When Au on Al's site in alpha-Al2O3 (R-3c) (charge -2, Au relaxed off the site) is calculated with HSE06, the gold–oxygen separation (3 closest O atoms neighbouring Au or its initial position) is 2.07 angstrom, the longitudinal force constant between Au and each of the 3 nearest O atoms neighboring it or its starting site is 11.7 eV/Å², the gold–oxygen separation for the 4th to 6th nearest O atoms in the combined coordination environment of Au and its original site is 2.65 angstrom and the Au–O bond-stretching force constant (4th to 6th closest O atoms among the neighbours of Au and of its original site) is 2.3 eV/Å².